We ran PBE0-D3(BJ) on the gas-phase reaction Ti(NHEt)(NMe2)3 → TiH(NMe2)3 + HN=CHMe (remark: not checked against measurements) and found that its ΔH_rxn at 298 K is 189.2 kJ/mol and its ΔrS(298 K, 1 bar) is 159 J/(mol K).
We ran RPBE//rev-vdW-DF2 on Mo(NH)Br4* dissociation to Mo(NH)Br3* and Br* on the Mo/N termination of β-Mo2N(001) and found that its reaction barrier measured from the adsorbed reactant is 0.25 eV.
When gaseous IrOI⁺ (doublet, cation of: iodooxoiridium) is calculated with ωB97X-D3(BJ) (remark: a ground state's spin is unsure), the Hirshfeld charge q(Ir) is 0.61 e, the Hirshfeld charge q(O) is -0.03 e, the Hirshfeld charge q(I) is 0.42 e, the Hirshfeld atomic spin population of iridium is 0.83, the Hirshfeld atomic spin population of oxygen is 0.58 and the Hirshfeld atomic spin population of iodine is -0.41.
We ran HSE06 ΔSCF on r2SCAN+rVV10 geometries on a surface O atom (bonded to 2 Hf, and to O of the adsorbate; 2.2 Å below the adsorbate-free surface's top heavy atom) beside adsorbed atomic O on non-crystalline HfO2 carrying 6.7 OH per nm² of surface (coverage = 0.84/nm2) (remark: its lab check passed, but had no case like this; one small patch, and a learned potential made the glass; a bond of the surface opens; less sure, as electrons probably drifted into a level that the hole pulls down) and found that its O 1s BE (vs. E_vac of the adsorbate-free surface, one-point calibration to experiment) is 536.40 eV and its O 1s core-level shift with respect to the substrate line is 2.05 eV.
We ran r2SCAN+rVV10 + transition-state theory with a kT/h prefactor on a regular Al-O bond near the interface of Al2O3 on Al0.25Ga0.75N(0001) (1.6 Å into the amorphous Al2O3 from interface 1, the Ga face, (0001), of Al0.25Ga0.75N against Al2O3, total charge 0, reaction: among the atoms of Al-O + HF, a step that breaks O-Al, Al-F, O-H and Al-F and forms O-H, O-Al, Al-F and Al-F) (remark: one path at one site in one model; a more direct path may be much lower; not checked against measurements) and found that its log10 kf (kf in s⁻¹, ZPE-corrected) at 125 °C is -18.0, its log10 kf (kf in s⁻¹, ZPE-corrected) at 400 °C is -5.1, its log10 k_−1 (k_−1 in s⁻¹, reverse step, ZPE-corrected) at 125 °C is 9.7 and its log10 k_−1 (k_−1 in s⁻¹, reverse step, ZPE-corrected) at 400 °C is 11.3.
When one Na atom on a free-standing 1H-MoS2 monolayer with an S tetravacancy, two adjacent sites vacant in both the top and bottom faces (where the atom settles on the sheet) is calculated with r2SCAN+rVV10 (remark: this method missed its lab check), the absolute out-of-plane displacement from the sheet mid-plane is 2.88 Å.
We ran LAK ΔSCF on r2SCAN geometries on a Zn atom (with a share of the trapped electrons; neighbours O at 2.00, 2.24 and 2.26 Å; H at 1.67 Å; nearest metal Zn at 2.46 Å; 1.67 Å from the defect) at an O vacancy holding one H (charge -1; as H on metal; the missing O was bonded to 1 In and 3 Zn; nearest metals Zn at 1.6 Å, Zn at 1.8 Å, In at 2.0 Å, Zn at 2.2 Å and Zn at 3.1 Å) in amorphous In-Ga-Zn oxide (In:Ga:Zn = 5:1:6) (remark: not checked against measurements; a learned potential made the glass; it may ionize in a larger cell; metals trap two of the electrons, and in HSE06 such forms are almost never as stable as charge +1; without the cell's charged background, about 0.2 eV higher per unit of positive charge) and found that its Zn 2p core-level shift (CLS) from the mean Zn binding energy in the pristine film is -0.42 eV.
We ran r2SCAN with half a core hole on an O atom (neighbours Ga at 1.84 Å (which has 4 O), Ga at 1.87 Å (5 O), In at 2.22 Å (6 O)) in amorphous indium-gallium oxide (3:1 In:Ga) (quenched, defect-free, sample ID 4, 1 eV broadening applied, energy calibrant: measured ZnO peak) (remark: such values missed their lab check; a learned potential made the glass) and found that its X-ray absorption onset E_onset at the O K edge (0.25 Mb criterion) is 532.08 eV, its center of mass of the O K-edge XAS spectrum between 528 and 548 eV is 539.02 eV, its oxygen K-edge absorption peak energy (1st of 3 peaks) is 534.0 eV, its position of the 2nd of 3 oxygen K-edge absorption peaks is 536.7 eV and its E_peak (O K-edge absorption, peak 3 of 3) is 540.8 eV.
When the reaction Ru(cymene)(chd)* → Ru(cyclo[C(C(CH3)2)CHCHC(CH3)CHCH])(chd)* + H* on Ru(0001) precovered with 5.7 NH per nm² (1.59 nm² cell, chd: 1,3-cyclohexadiene, cymene: p-cymene) is calculated with RPBE//rev-vdW-DF2 (remark: the barrier may be too high, as the path starts above the reactants' lowest state; any barrier to entering the layer is left out), the energy of the activated complex relative to the reactant in the gas phase is 2.90 eV.
When iPrOH adsorbed on bare α-Al2O3(0001) (0.73 intact molecules per nm²) is calculated with r2SCAN+rVV10, the surface deformation energy is 0.31 eV, the adsorbate deformation energy is 0.06 eV, the interaction energy of the strained adsorbate and surface in the distortion/interaction analysis is -2.20 eV and the adsorption energy contribution from nonlocal vdW correlation is -0.29 eV.
When a slab model of the antipolar orthorhombic Pbca ZrO2 (010) surface (free-standing, 4 cation layers) (indexed with a = 10.1 Å, b = 5.3 Å, c = 5.1 Å, no adsorbates) is calculated with PBEsol on r2SCAN+rVV10 geometries (remark: not checked against measurements), the γ_surf (mean of both faces) is 1.54 J m⁻², the relative energy with the bulk monoclinic (P21/c) phase set to zero is 656.6 meV per cation, the parent-crystal ΔE vs. bulk monoclinic (P21/c) is 41.0 meV per cation and the abs. face-to-face vacuum-level offset is 0.00 eV.
When Ge–O bond cleavage in GeCl2(OH)-OGeH3 (a cluster model of GeO2) by HF in aqueous solution (explicit solvation by 3 further H2O, 1 mol dm⁻³ etchant, by an associative mechanism) is calculated with ωB97M-V/SMD//B3LYP-D4 (remark: this method missed its lab check; the vibrations don't confirm a saddle), the relative electronic energy of TS3 (Ge-O scission, separated reactants set to zero) is -17.6 kJ/mol.
We ran DFT (r2SCAN) on Zr_Cu at the (111) intrinsic stacking fault in Cu [No. 225] (remark: this method missed its lab check) and found that its change in fault energy per 1% of sites, estimated for a dilute random solid solution is -3.3 mJ/m².
When Sb on Ti's site in anatase TiO2 [I41/amd] is calculated with DFT (r2SCAN), the distance between Sb and its nearest neighbor O in the +1 charge state is 1.95 Å and the antimony displacement from the lattice site in the +1 charge state is 0.01 Å.
When Cl at the Σ5 (001) twist grain boundary in fcc Rh (substituting for Rh, 1.38 solute atoms per nm²) is calculated with DFT (r2SCAN), the minimum Cl-Rh distance is 2.25 Å, the Bader-analysis charge state of the chlorine solute (negative = electrons gained) is -0.40 e and the grain boundary expansion relative to the clean boundary, measured along the boundary normal is 0.03 Å.
We ran RPBE//r2SCAN+rVV10 on the removal of one surface atom as ZnBr2(g) on wurtzite ZnO(10-10) (initially clean) at a coverage of 8.9 HBr/nm² (periodic surface cell, 1.34 nm² in area) (remark: not checked against measurements; a rebuilt layer, which a real surface needn't reach; an upper bound) and found that its E_removal (easiest site found, any ligands from the surface) is 0.97 eV.